r2SCAN+rVV10 run on Tl3CrS3 in P2_1/m finished: hole mass (normal to the bc plane) = 0.21 m_e, hole mass (along b) = 0.44 m_e, hole mass (along c) = 5.0 m_e
hybrid DFT (HSE06) run on NaAu2F7 in C2/c finished: calculated least direct gap = 4.31 eV, calculated band gap with spin-orbit coupling = 4.10 eV, calculated least direct gap with spin-orbit coupling = 4.15 eV
DFT (r2SCAN) run on Hf2FeGa in P4/mmm finished: interband ε2 (0.5 eV) = 44, interband ε2 (0.75 eV) = 36, interband ε2 (1 eV) = 31, interband ε2 (1.25 eV) = 26, interband ε2 (1.5 eV) = 21, interband ε2 (2 eV) = 22
DFT (r2SCAN) run on Y5Zr in Cm finished: log moment slope with log volume = 1.17, hydrostatic bulk modulus = 46.0 GPa
DFT (r2SCAN) run on Ca2Au2Ga in C2/m finished: field gradient Vzz (Ga) = 6.40 ×10²¹ V/m², field gradient's asymmetry (Ga) = 0.24, quadrupole coupling size (Ga) = 26.5 MHz, highest NQR line (Ga) = 13.4 MHz
DFT (r2SCAN) run on CoGaIO6 in P-31c finished: hole mass (in the ab plane) = 9.6 m_e
r2SCAN+U run on Ba2Cr2Ti4O13 in C2/m finished: mean spins with what they induce (Cr) = 3 μB
DFT (r2SCAN) run on MgSi in P21/m finished: absorption of a small sphere in water (400 to 700 nm) = 8.2 μm²/μm³, absorption of a small sphere in water (700 to 1350 nm) = 3.4 μm²/μm³